Simulation summary

stannite Cu2CdSnTe4, -0.8% axial strain in the [001] direction by DFT-LDA -> energy relative to the unstrained cell 0.239 meV/atom, uniaxial stress, positive in tension -0.304 GPa
w-BN (P6_3mc, hexagonal), +3.38% [1-100]/[11-20] shear strain by DFT (PBEsol) -> energy relative to the unstrained cell 8.473 meV/atom, shear stress 13.66 GPa